Simulation summary

formula	symmetry	method	G-modulus [GPa]	elastic modulus (E) [GPa]
Sc4P3	I-43d	r²SCAN	53	137
Mg2RhCuSb2	I-42d	r2SCAN+rVV10	41	108
brannerite-type MnV2O6	C2/m	r2SCAN+U	47	117
Ac3AlO6	Cmc2_1	r²SCAN	43	114
Cr2HfO8	P-1	r2SCAN+rVV10	17	44
WSeS	P-3m1	r2SCAN+D4	38	93
CoNi3	R-3m	r²SCAN	91	240
WMo2Ni3Pd3	Pmmm	r²SCAN	101	266